polar orthorhombic (Pca21) HfO2 with Ba on 3.12% of the cation sites and Mo on 3.12% of the cation sites, stress-free, one quasi-random Hf30BaMoO64 cell by r2SCAN+rVV10 => ⟨Z*⟩ of Ba 2.95 e, ⟨Z*⟩ of Hf 5.23 e, ⟨Z*⟩ of Mo 6.27 e, ⟨Z*⟩ of O -2.60 e